{"formula": "the reaction SiI2N(CH3)2* → SiIN(CH3)2* + I* on Si-terminated Mo5Si3(110)", "xc": "optB88-vdW//rev-vdW-DF2", "remark": "not checked against measurements", "energy of reaction with all species adsorbed separately [eV]": -0.96}
{"formula": "parallel bilayer of CdI₂-type ZnBr₂ in AbC AbC stacking", "case": "stacking notation starts at the bottom, capitals mark anions", "xc": "rev-vdW-DF2", "remark": "not checked against measurements", "valence band edge referenced to the upper vacuum level [eV]": -7.122, "conduction band minimum relative to the top vacuum level [eV]": -3.894}
{"formula": "TiHCl₃ + SiH₄ → TiH₂Cl₂ + SiH₃Cl (gas-phase ligand exchange)", "xc": "r2SCAN-D4//ωB97X-D3(BJ)", "remark": "not checked against measurements", "enthalpy of reaction at 298 K [kJ/mol]": 121.5}
{"formula": "OH⁻ + N(CH₃)₄⁺ cleavage of SiF₃-H at its Si-H bond in water", "case": "associative mechanism, 3 additional explicit waters, preformed etchant complex at 1 mol/L", "xc": "ωB97M-V/SMD//B3LYP-D4", "remark": "this method missed its lab check; another path, with a much lower barrier, may be taken instead", "gas-phase electronic contribution to ΔG‡ at 25 °C [kJ/mol]": 162.6, "continuum solvation correction ΔΔG_solv to the free-energy barrier at 25 °C [kJ/mol]": -60.8, "contribution of the zero-point energy change to the free energy of activation at 25 °C [kJ/mol]": -8.7, "thermal enthalpy component of the free energy barrier at 25 °C [kJ/mol]": -6.9, "entropic barrier −TΔS‡ at 25 °C [kJ/mol]": 14.7}
{"formula": "aqueous cleavage of the Ge-Ge bond of GeH3-GeH3 (a cluster model of germanium) by acid hydrolysis with H3O⁺", "case": "microsolvated by 3 additional H2O, c(etchant) = 1 mol/L, direct path without an adduct", "xc": "LC-ωPBE-D3(BJ)/SMD//B3LYP-D4", "remark": "this method missed its lab check; ωB97M-V's barriers for Ge and SiGe are far above those from measured etch rates", "ΔG‡ at 25 °C (maximum rise in G from the reactants or any prior minimum) [kJ/mol]": 201.4, "decadic logarithm of the Eyring–Polanyi rate per bond in s⁻¹ at 25 °C with etchant at 1 mol dm⁻³": -22.5}
{"formula": "interstitial hydrogen near the interface between Al₂O₃ and Ge(001)", "case": "0.3 Å into the Ge from interface 2, the lower (001) face of Ge against Al2O3, bonded to 1 O at charge +1, bonded to 1 O at charge -1", "xc": "TASK", "remark": "one site in one model; its rebonding leaves an atom further out short of a bond; the H stays a proton, with its electrons on the stack's own atoms; its depth differs with its charge; the same calculation in HSE06 missed its lab check", "disproportionation energy U_eff for 2 D^q → D^(q+1) + D^(q−1), q = 0 [eV]": -3.64}
{"formula": "a-InGaO (In:Ga = 2:1)", "case": "In atom (bonded to 6 O; 3.52 Å from the defect) at an O vacancy (charge 0; the missing O was bonded to 1 In and 2 Ga; nearest metals Ga at 1.5 Å, In at 2.1 Å, Ga at 2.1 Å, In at 3.0 Å and In at 3.5 Å)", "xc": "DFT-r2SCAN", "remark": "not checked against measurements; a learned potential made the glass; with the core hole its sign may differ", "initial-state ΔBE(In 1s) vs. the In mean in the defect-free film [eV]": 0.25, "initial-state In 1s core-level shift (CLS) from the same atom's binding energy in the pristine structure [eV]": 0.09}
{"formula": "gaseous B(vinyl)2", "case": "name: divinylboron", "xc": "binary-encounter-Bethe (BEB) theory on G0W0 levels//ωB97X-D3(BJ)", "remark": "not checked against measurements", "total ionisation cross section σ_ion for 8 eV electrons [Å²]": 0.318, "total ionisation cross section σ_ion for 10 eV electrons [Å²]": 0.719, "total ionisation cross section σ_ion for 12 eV electrons [Å²]": 1.39, "total ionisation cross section σ_ion for 15 eV electrons [Å²]": 2.83, "total ionisation cross section σ_ion for 20 eV electrons [Å²]": 5.63, "total ionisation cross section σ_ion for 30 eV electrons [Å²]": 9.65}